Simulation summary

Q: What does SevenNet-0 (machine-learned potential) give for Cu2CdSiS2Te2 (C2) (remark: without LO-TO splitting)?
A: The maximum zone-center phonon frequency (no LO-TO splitting) is 442 1/cm.

Task: estimate the rev-vdW-DF2 result for Pb<sub>3</sub>Sb<sub>2</sub>O<sub>8</sub> (C2/m) (+1.5% biaxial strain in the (001) plane).
Answer: volume per atom 16.5 Å³ per atom

Task: estimate the HSE12s result for FePtAl<sub>2</sub> (P4/mmm).
Answer: calculated energy gap 0.00 eV

Task: estimate the HSE06 result for CrTa4NbSi6 (P2/m).
Answer: magnetic moment 0.24 μ_B/atom